- Co4Pd [R-3m], (11-20) surface, 8.9 Å film: MEAM (force field) E_surf 2.06 J/m^2
- HfPtPdCu (100) surface [I-4m2], 9.9 Å slab: r2SCAN meta-GGA density of states N(E) averaged over approximately E_F ± 0.2 eV 0.648 states/eV per atom
- TiMoSi (10-10) surface [P-62m], 5.9 Å slab: HSE06 hybrid DFT density of states N(E) averaged over approximately E_F ± 0.2 eV 0.570 states/eV per atom
- Ga2Te5 [I4/m], Sn-for-Te substitution (4-fold site), on 1 of 20 sublattice sites: DFT (PBEsol) energy of substitution -0.25 eV
- NbRhPtPd [I-4m2], neutral Rh vacancy, 32-atom cell: AM05 density of states N(E) averaged over approximately E_F ± 0.4 eV 0.700 states/eV per atom
- SrY2S3 [P-3m1], (11-20) surface, 5.9 Å film: HSE06 hybrid DFT density of states N(E) averaged over approximately E_F ± 0.2 eV 0.417 states/eV per atom
- Cs3RbAu2P2 [Pm], neutral Au on the Cs site (site 1 of 3), calculated in a cell of 32 atoms: HSE06 hybrid DFT computed max. energy gap near E_F 1.334 eV, computed ε(lowest unoccupied) − ε(highest occupied) 1.334 eV
- alpha-Ga2O3, Pd-for-Ga substitution, on 1 of 16 sublattice sites: HSE06 hybrid DFT lattice parameter a 5.010 Å, cell length c 13.49 Å, mean distance between the dopant and its 6 nearest neighbours 2.072 Å, change in average atomic volume 1.198 %